Simulation summary

Q: What does PET-MAD-S 1.6 (machine-learned potential) give for a neutral fluorine monovacancy (next to 2 Ca) in CaCs4F5 (I4/m) (supercell size: 30 atoms, reference: pure elements)?
A: The formation enthalpy is 7.25 eV.

Task: estimate the HSE06 result for a neutral silver monovacancy in In2AgSr (Cmcm) (32-atom host supercell).
Answer: electronic density of states near the Fermi level (within about 0.4 eV) 0.341 states/eV per atom

Q: What does vdW-DF2 give for an aluminum dopant on a gallium site (next to 1 As and 3 Sb) in Ga2In5AsSb6 (Cm) (1/6 substitution)?
A: The computed ε(lowest unoccupied) − ε(highest occupied) is 0.000 eV.

Task: estimate the MS-B86bl result for neutral sulfur on the magnesium site in Co3CrMg2S8 (R-3m) (28-atom host supercell) (remark: not the ground state; doubtful: the moment doesn't fit the electron count, so bands are partly filled on this k-mesh).
Answer: net magnetic moment of the simulation cell (spin only) 6.225 μ_B and maximum local spin moment 2.895 μ_B